Calculated properties

a single Cu_Si defect in the first atomic layer of TiSi(210) (Si/Ti termination) (setting with a > c > b) was studied in r2SCAN+rVV10 on rescaled rev-vdW-DF2 geometries (remark: the same calculation in rev-vdW-DF2 missed its lab check on pure metals), where its substitution energy (Cu taken from solid Cu, Si returned to solid Si) equals 2.26 eV and its segregation energy (from the like site 5.0 Å deep, negative if this site is favored) equals 0.89 eV.